orthorhombic FeSi2 / DFT-r2SCAN / frequency of the highest phonon mode 526 cm⁻¹ / ⟨ωph⟩ 338 cm⁻¹ / θD (from mean phonon frequency) 649 K / width of the widest forbidden frequency range between phonon bands 0 cm⁻¹ / E_ZPE 62.9 meV atom⁻¹ / cV(298 K) 0.533 J/g·K; vs measured: Debye temperature = 630 K (0 K, calorimetric, heat capacity)
N4Sc4Ti in I4/m, tetragonal / DFT-r2SCAN / average on-site force constant of Sc 228 N/m / average on-site force constant of Ti 178 N/m / average on-site force constant of N 190 N/m
Ba2Lu2O5 in P4/mmm, tetragonal, conduction-band electrons / r2SCAN + SOC / maximum S²σ/τ at 300 K 3.4 ×10¹⁰ W/(m K² s) / maximum S²σ/τ at 600 K 9.2 ×10¹⁰ W/(m K² s) / maximum S²σ/τ at 900 K 16 ×10¹⁰ W/(m K² s)
HfO2 in Pmn21, orthorhombic, temp. 600 K / DFT-r2SCAN / lattice contribution to the thermal conductivity parallel to a 7.0 W/(m K) / lattice thermal conductivity κl in the b direction 5.0 W/(m K) / lattice part of the thermal conductivity along c 6.9 W/(m K)
scheelite-type F4LiSc / DFT-r2SCAN / frequency ω of the strongest infrared-active mode 385 cm⁻¹ / infrared intensity IIR of the strongest IR-active phonon 648 km/mol / total IR intensity 2300 km/mol / highest polar LO phonon frequency 649 cm⁻¹
CaIrSn2 in Cmcm, orthorhombic / DFT-r2SCAN / Ca root mean square displacement (1D RMSD) at 0 K 0.053 Å / Ir root mean square displacement (1D RMSD) at 0 K 0.031 Å / Sn root mean square displacement (1D RMSD) at 0 K 0.036 Å
MgO8Zn7 in P3m1, trigonal / DFT-r2SCAN / high-frequency dielectric constant ε∞ 4.06 / ε_ion 4.43 / index of refraction (n) 2.01 / optical birefringence 0.013 / electronic zero-frequency reflectivity R(0) 0.113 / electronic dipole polarizability 22.8 Å³ per formula unit
hexagonal BaSe3Zr in P63/mmc, hexagonal, conduction-band electrons / r2SCAN + SOC (remark: The undoped crystal's own electrons and holes change the coefficient by 10 μV/K or more up to 10¹⁹ per cm³ at 300 K, up to 10²⁰ at 600 K and up to 10²⁰ at 900 K, and the second set's often at heavier doping and lower temperature too. Those values, of which some even have their sign reversed, hang on the gap, and on giving electrons and holes the same relaxation time. r2SCAN can close a real gap. HSE06 gives these bands a gap of 0.02 eV) / thermoelectric power (TEP) at 300 K with doping of 1e+18 per cubic centimetre 19 μV/K / thermoelectric power (TEP) at 300 K with doping of 1e+19 per cubic centimetre -45 μV/K / thermoelectric power (TEP) at 300 K with doping of 1e+20 per cubic centimetre -116 μV/K / thermoelectric power (TEP) at 300 K with doping of 1e+21 per cubic centimetre -29 μV/K
CuZn3InS5 in P1 / DFT-r2SCAN / maximum longitudinal piezoelectric modulus e 0.24 C m⁻² / largest longitudinal piezoelectric charge coefficient 2.7 pC/N / largest shear piezoelectric strain coefficient 4.5 pC/N / absolute value of the hydrostatic piezoelectric charge coefficient 0.7 pC/N / maximum longitudinal piezoelectric voltage coefficient 31.6 mV m/N / highest electromechanical coupling constant K² (thickness mode) 0.5 %
CV2 in P-3m1, trigonal / DFT-r2SCAN / highest phonon energy ħω_max 91 meV
A15 Cr3Si / DFT-r2SCAN / average on-site force constant of Cr 227 N/m / average on-site force constant of Si 217 N/m
LiGa in Fd-3m, holes / r2SCAN + SOC (remark: The undoped crystal's own electrons and holes change the coefficient by 10 μV/K or more up to 10²⁰ per cm³ at 300 K, up to 10²⁰ at 600 K and up to 10²⁰ at 900 K, and the second set's often at heavier doping and lower temperature too. Those values, of which some even have their sign reversed, hang on the overlap, and on giving electrons and holes the same relaxation time. r2SCAN can close a real gap. HSE06 gives these bands no gap) / thermoelectric power (TEP) at 900 K with doping of 1e+18 per cubic centimetre -11 μV/K / thermoelectric power (TEP) at 900 K with doping of 1e+19 per cubic centimetre -10 μV/K / thermoelectric power (TEP) at 900 K with doping of 1e+20 per cubic centimetre 0 μV/K / thermoelectric power (TEP) at 900 K with doping of 1e+21 per cubic centimetre 37 μV/K
CdI2-type HfS2, valence-band holes / HSE06 + SOC / thermoelectric power (TEP) at 900 K with doping of 1e+18 per cubic centimetre 702 μV/K / thermoelectric power (TEP) at 900 K with doping of 1e+19 per cubic centimetre 504 μV/K / thermoelectric power (TEP) at 900 K with doping of 1e+20 per cubic centimetre 308 μV/K / thermoelectric power (TEP) at 900 K with doping of 1e+21 per cubic centimetre 132 μV/K
As2Sr3 in Pnma, orthorhombic, temp. 300 K / r2SCAN+rVV10 / third- to second-order force ratio F3/F2 in percent at classical thermal displacements 17 / percentage share of four-phonon interactions in the scattering of heat-conducting phonons 7 / percentage of lattice thermal conductivity from wave-like tunnelling 14
ordered Mg0.2Cd0.8Te in R3m, rhombohedral, valence-band holes / r2SCAN + SOC / thermoelectric power (TEP) at 900 K with doping of 1e+18 per cubic centimetre 607 μV/K / thermoelectric power (TEP) at 900 K with doping of 1e+19 per cubic centimetre 411 μV/K / thermoelectric power (TEP) at 900 K with doping of 1e+20 per cubic centimetre 226 μV/K / thermoelectric power (TEP) at 900 K with doping of 1e+21 per cubic centimetre 89 μV/K
Fe2MnSi in Fm-3m / DFT-r2SCAN / centroid of the Fe-projected phonon DOS 245 cm⁻¹ / centroid of the Mn-projected phonon DOS 258 cm⁻¹ / centroid of the Si-projected phonon DOS 325 cm⁻¹